First-principles data

compound	system	method	remark	reaction energy at infinite separation of the adsorbed species [eV]
c-[C(CH2)CCCCHCH]* + O* → c-[C(CH)CCCCHCH]* + OH* on Ru(10-15)	-	rev-vdW-DF2	not checked against measurements	0.47
decomposition of adsorbed cyclo[CH2CH2CH2CHCHCH] to adsorbed 1,3-cyclohexadiene and adsorbed H on Mo(110)	chd: 1,3-cyclohexadiene	optB88-vdW//rev-vdW-DF2	not checked against measurements	-0.38